Computed values

barium titanium sulfide (BaTiS3) in R3m | SCAN | mean electron effective mass: 0.57 m_e
smithsonite (ZnCO3) in R-3c, -3% biaxial strain in the (10-10) plane | mBJ | mean electron effective mass: 0.93 m_e
beta-MgCl2 in P-3m1, +1.5% biaxial strain in the (0001) plane | rVV10 | mean electron effective mass: 0.36 m_e
strontium iron iridium oxide (Sr3FeIrO6) in R-3c | DFT (PBE) (remark: doubtful: the gap is so narrow that the bands may be inverted) | mean electron effective mass: 0.52 m_e